{"compound": "defect complex of Ge_Zn and H near the interface of amorphous Al2O3 on amorphous InGaZn4O7", "system": "in the amorphous InGaZn4O7, 2.3 Å away from interface 1", "method": "HSE06", "remark": "one site in one model; shallow levels aren't counted; includes a wider rearrangement of the stack; its depth differs with its charge", "equilibrium charge state for E_F = E_VBM of a-InGaZn4O7 [e]": 3, "thermodynamically stable charge state for E_F at the a-InGaZn4O7 CBM [e]": 1}
{"compound": "interstitial O near the a-HfO2/a-InGaZn4O7 interface", "system": "3.3 Å into the amorphous InGaZn4O7 from interface 1, bonded to 1 O + 2 Zn at charge 0, bonded to 1 Hf + 3 Zn at charge -2", "method": "HSE06", "remark": "one site in one model; shallow levels aren't counted; includes a wider rearrangement of the stack; the defect moves or rebonds away from this site; its depth differs with its charge", "equilibrium charge state for E_F = E_VBM of a-InGaZn4O7 [e]": 0.00, "thermodynamically stable charge state for E_F at the a-InGaZn4O7 CBM [e]": -2}